formula & symmetry & system & functional & remark & ∫(ρ↑ − ρ↓) dV over the atom's Voronoi cell [electrons] \\
\hline
orthorhombic hafnium oxide & Pca21, No. 29 & titanium incorporated on the hafnium sublattice paired with scandium incorporated on the hafnium sublattice (Ti_{Hf}–Sc_{Hf}), charge 0, spin 1/2, about C1 symmetry, nucleus: Ti with 7 O at 1.98 to 2.28 Å, part of the defect, 2.03 Å from the atom with the most spin & PBEsol on HSE06 geometries & a lower, rearranged state exists; the electron may be partly the host's own & -0.030 \\